## ordered FeTe1.5Se0.5 (#6)
r2SCAN+rVV10 results
density: 8.02 g cm⁻³
cohesive energy (E_coh): 3.47 eV per atom

## ZrSc2As2Se (#71), spin-orbit: if heavy
DFT-r2SCAN results
r2SCAN electron-phonon resistivity at room temperature in the lowest-resistivity direction, including any SOC correction: 23.28 micro-ohm cm
ratio of worst-direction to best-direction resistivity in r2SCAN, after any SOC correction: 1.35
r2SCAN Ziman electron-phonon resistivity at 77 K, SOC-corrected where applicable: 4.24 micro-ohm cm
(1/ρ)(dρ/dT) of the phonon-limited resistivity at room temperature in r2SCAN with any SOC correction: 0.362 % per K
τ_Drude (300 K, r2SCAN, SOC-corrected where applicable): 7.7 fs
Drude plasma frequency from r2SCAN, SOC-corrected where applicable: 4.84 eV

## monoclinic manganese metavanadate
PBEsol+U, of the electrons alone, at long wavelengths results
index of refraction: 2.552
birefringence: 0.302

## Mo3Ta3N4 (#8)
DFT-r2SCAN results
mean atomic volume: 11.6 Å³/atom

## HfNbBi2 (P4/nmm)
r2SCAN+D4 results
bulk elastic modulus: 45 GPa

## Al4Sr (#139)
DFT-r2SCAN results
median-to-maximum ratio of the plasma frequencies along the three principal axes: 1
flat-surface absorptance averaged over the solar spectrum: 40 %
visible light transmittance of a film 10 nm thick: 13 %
localised surface plasmon Q factor (−ε1/ε2) for 350 nm light: 1.10
reflectance R at λ = 350 nm: 72 %
350 nm reflectivity contrast between light polarizations: 6 points

## Al2Zr5AsN (#15)
DFT-r2SCAN results
bulk elastic modulus: 134 GPa

## Pb3Ac (#166)
DFT-r2SCAN results
ΔEf: -0.49 eV per atom